Calculated properties

Compound & System & Method & Remark & Result \\
\hline
bare Al(111) slab & Ru atom (in O3Ru; bonded to 3 O, and to Al of the surface) of reacted RuO4 (split into O3Ru (on Al) and O (on Al)), adsorbate coverage of 0.91 per nm² & RPBE ΔSCF on r2SCAN+rVV10 geometries & its lab check passed, but had no case like this; its calibration, in a metal, may not carry over; other products may be lower; less sure for a transition metal in a compound & Ru 3d5/2 binding energy (referenced to the Fermi level, calibrated to one measured line) 280.40 eV \\
Ru(0001), with a full layer of H in fcc hollows & surface Ru atom (bonded to 3 H and 9 Ru, and to Si of the adsorbate; 0.1 Å above the adsorbate-free surface's top heavy atom) beside intact adsorbed SiH2(NEt2)2, coverage 0.63 per nm² & r2SCAN ΔSCF on r2SCAN+rVV10 geometries & its lab check passed, but had no case like this; at best metastable, as a reacted form is lower & Ru 3d5/2 binding energy (referenced to the Fermi level, calibrated to one measured line) 279.76 eV; Ru 3d5/2 binding energy shift relative to the substrate peak -0.23 eV; initial-state term of ΔEB(Ru 3d5/2) relative to the substrate line -0.12 eV; final-state relaxation term in BE(Ru 3d5/2) − BE(substrate Ru 3d5/2) -0.11 eV \\
(-111)-oriented monoclinic HfO2 after surface hydroxylation (2.3 × 10¹⁴ terminal and 2.3 × 10¹⁴ bridging OH groups/cm²) & Ru atom (bonded to 8 C) of intact adsorbed RuCpEt(CO)2, adsorbate coverage of 0.76 per nm² & HSE06 ΔSCF on r2SCAN+rVV10 geometries & its lab check passed, but had no case like this; its calibration, in a metal, may not carry over; less sure for a transition metal in a compound & Ru 3d5/2 core ionization energy (relative to the vacuum level of the surface with no adsorbate, calibrated using one experimental peak) 287.22 eV \\